Calculated properties

With r2SCAN-D4//ωB97X-D3(BJ), we obtain for the gas-phase dissociation PMe2(NEtMe) → PMe(NEtMe) + CH3 (remark: not checked against measurements) a dissociation energy at 0 K of 2.65 eV.
With CCSD(T)//ωB97X-D3(BJ), we obtain for the gas-phase dissociation Ge(allyl)Me3 → Ge(allyl)Me2 + CH3 (remark: not checked against measurements) a dissociation energy at 0 K of 3.45 eV.
With B2GP-PLYP-D3(BJ)//ωB97X-D3(BJ), we obtain for the gas-phase dissociation SbCl3(SMe2) → SbCl2(SMe2) + Cl (remark: not checked against measurements) a dissociation energy at 0 K of 3.39 eV.
With CCSD(T)//ωB97X-D3(BJ), we obtain for the gas-phase dissociation BCl2(OSiMe3) → BCl(OSiMe3) + Cl (remark: not checked against measurements) a dissociation energy at 0 K of 5.13 eV.